{"compound": "SnZnSSe", "space_group": "P2/m", "method": "optB88-vdW", "volume per atom [Å³/atom]": 22}
{"compound": "delafossite YCuO2", "space_group": "R-3m", "system": "+2% uniaxial strain along [11-20], other dimensions held", "method": "HISS", "calculated direct band gap [eV]": 4.599}
{"compound": "Ga2Ag2S3Te", "space_group": "C2", "system": "+1.5% biaxial strain in the (010) plane, other dimensions held", "method": "OFR2", "calculated E_gap [eV]": 0.9}
{"compound": "Al3Ga2P4As", "space_group": "Imm2", "system": "+1.2% biaxial strain in the (010) plane", "method": "r²SCAN", "static relative permittivity": 11}
{"compound": "Si", "space_group": "C2/m", "system": "at 1 GPa", "method": "PBEsol", "lowest ω_opt(Γ) (< 0 if imaginary) [cm⁻¹]": 64.75, "average κ_L at 300 K [W/m-K]": 46.26, "κ_l,avg (300 K, no isotope scattering) [W/m-K]": 47.62, "measured": "Si (Fd-3m) at ambient pressure: thermal conductivity = 156 W/(m K) (300 K, bulk)"}
{"compound": "Cu2ZnSiS2Se2", "space_group": "Fmm2", "method": "HSE06", "a [angstrom]": 7.564, "unit-cell edge length b [angstrom]": 7.696, "lattice parameter c [angstrom]": 10.90, "ρ [g/cc]": 4.633, "mean distance to the closest neighbouring atom [angstrom]": 2.257, "shortest Zn–neighbor distance in the first coordination shell [angstrom]": 2.405}
{"compound": "Ga2InP2As", "space_group": "I-4m2", "system": "at 0.5 GPa", "method": "PET-MAD-S 1.6 (machine-learned potential)", "volume per atom [Å³/atom]": 23}
{"compound": "PbSi3", "space_group": "P-6m2", "method": "HSE06", "lowest ω_opt(Γ) (< 0 if imaginary) [cm⁻¹]": 36.26}
{"compound": "Cd3TiRh4 intermetallic", "space_group": "P4/mmm", "method": "HSE06", "E_form [eV per atom]": -0.5}
{"compound": "NbWPd2 intermetallic", "space_group": "Pmmm", "method": "PBEsol", "room-temperature resistivity [micro-ohm cm]": 12}
{"compound": "ordered Ba0.5Ca0.5F2", "space_group": "I41/amd", "system": "on the lattice of SrCaF4", "method": "r2SCANh", "calculated direct band gap [eV]": 9.028}
{"compound": "MgPd2Ga intermetallic", "space_group": "P63/mmc", "method": "MACE-MPA-0 (machine-learned potential)", "remark": "without LO-TO splitting", "highest phonon wavenumber at q = 0 (without LO–TO splitting) [cm⁻¹]": 224}